DFT results

MnKCO3F in P-6c2, hexagonal, Cr dopant on a Mn site (Cr_Mn), 1 in 6 by PBEsol (remark: not the ground state) => total magnetization of the cell 29 μ_B, largest atomic spin magnetic moment 4.241 μ_B
iron germanide (Fe5Ge3) in P63/mcm, hexagonal by HSEsol => near-Fermi-level density of states (DOS, window half-width ≈ 0.4 eV) 0.377 states/eV per atom, spin polarization near the Fermi level -31.90 %, largest atomic spin magnetic moment 3.153 μ_B [observed: Fe5Ge3 (B8_2, P63/mmc): ordered moment 1.9 μB (for Fe, 0 K, 2d site)]
GeS2 in P42/nmc, tetragonal, Cd dopant on a Ge site (Cd_Ge), 1 in 8 by vdW-DF-cx (remark: doubtful: it includes the strain energy of another functional's geometry) => substitutional energy 1.28 eV
lanthanum gold germanide (LaAu2Ge2) in I4/mmm, tetragonal, neutral vacancy on the La sublattice (V_La), 25-atom cell by r2SCAN => average outward displacement of the defect's nearest neighbors 0.004 angstrom, maximum displacement of a host atom from its unrelaxed position 0.060 angstrom
Pd-Ni-Au compound Pd2NiAu in R-3m, rhombohedral by EAM (force field) => elastic stiffness c44 37.13 GPa, ν (Hill average) 0.388, longitudinal sound speed in the polycrystalline material 4.132 km/s, polycrystalline transverse sound velocity 1.769 km/s, Debye temperature ΘD from the average sound velocity 243.3 K
Zr-Ti-Pd compound ZrTiPd14 in P4/mmm, tetragonal, neutral Ti antisite on the Pd site (Ti_Pd) (site 3 of 5), 32-atom cell by r²SCAN+SOC => near-Fermi-level density of states (DOS, window half-width ≈ 0.4 eV) 0.751 states/eV per atom
Ag2TeS3 in Cc, monoclinic, (010) surface, 17.0 Å film by PBEsol => electron affinity (EA) 3.97 eV
vanadium zinc nitride (V2ZnN) in R-3m, rhombohedral by PBEsol => incompressibility 184 GPa
Mg-Nb-Ir compound MgNb2Ir2 in P4/mbm, tetragonal, Hf dopant on a Nb site (Hf_Nb), 1 in 12 by PET-OMat-S (machine-learned potential) => substitutional energy -0.70 eV
SrPdCuAsSb in P4/nmm by HSE06 => near-Fermi-level density of states (DOS, window half-width ≈ 0.2 eV) 0.299 states/eV per atom
calcium palladium phosphide (CaPd4P2) in P42/mnm, tetragonal, (001) surface, 5.5 Å film by rev-vdW-DF2 (remark: doubtful) => near-Fermi-level density of states (DOS, window half-width ≈ 0.2 eV) 0.768 states/eV per atom
In3Bi3S8 in R-3m by PET-OMAD-S (machine-learned potential) (remark: doubtful: it relaxed to a cell whose proportions differ from the given one's by over 8%) => mean atomic volume 25.4 Å3/atom
TiSbTe in C2/m, neutral Sb vacancy, 30-atom cell, from the pure elements by HSE06 (remark: doubtful: it includes the strain energy of another functional's geometry) => formation energy E_f 1.23 eV
Sr2ZnPBi in P21/m, monoclinic, (010) surface, 6.7 Å film by HSE06 => surface formation energy 0.73 J/m²
zinc cadmium telluride (ZnCd3Te4) in P1, triclinic by PBEsol => ρ_calc 4.931 g/cc, ⟨dNN⟩ 2.695 angstrom, a-axis lattice constant 8.571 angstrom, cell length b 8.587 angstrom, lattice parameter c 8.977 angstrom, average nearest-neighbor distance around Zn (CN = 4) 2.666 angstrom
lithium thallium bromide (Li3Tl2Br5) in C2/m, monoclinic, (010) surface, 6.3 Å film by HSE06 => valence band maximum below the vacuum level 6.76 eV